Simulation summary

MnMoF₆ (space group R-3, no. 148) was studied in PBE, where its crystallographic density D_x equals 3.45 g/cm^3, its energy above the convex hull of competing phases equals -40 meV atom⁻¹, its cohesive energy (E_coh) equals 4.55 eV atom⁻¹ and its density of states at the Fermi level equals 0.73 per eV per atom. SiTe (space group R3m) was studied in PBE, where its crystallographic density D_x equals 5.10 g/cm^3, its energy above the convex hull of competing phases equals 245 meV atom⁻¹, its cohesive energy (E_coh) equals 3.29 eV atom⁻¹ and its density of states at the Fermi level equals 0.02 per eV per atom. NaCuTiF₇ (space group Imma, no. 74) was studied in r²SCAN, where its crystallographic density D_x equals 3.09 g/cm^3, its energy above the convex hull of competing phases equals 14 meV atom⁻¹ and its cohesive energy (E_coh) equals 4.59 eV atom⁻¹. Within r2SCAN+U, CuCrF6 (space group P21/c) is found to have a crystallographic density D_x of 4.18 g/cm^3 and an energy above the convex hull of competing phases of 9 meV atom⁻¹. V7O3 (space group C2/m) (no spin) was studied in r²SCAN, where its crystallographic density D_x equals 6.26 g/cm^3, its cohesive energy (E_coh) equals 5.39 eV atom⁻¹ and its density of states at the Fermi level equals 0.555 per eV per atom. TcGaSi (space group P4/nmm) was studied in r²SCAN, where its crystallographic density D_x equals 8.03 g/cm^3 and its cohesive energy (E_coh) equals 5.09 eV atom⁻¹. NaAlCrF6 (space group Pc) was studied in PBE+U, where its crystallographic density D_x equals 3.20 g/cm^3. neptunium(V) fluoride (NpF₅) (space group I4/m, no. 87) was studied in r²SCAN, where its crystallographic density D_x equals 5.77 g/cm^3, its energy above the convex hull of competing phases equals 9 meV atom⁻¹ and its cohesive energy (E_coh) equals 5.04 eV atom⁻¹.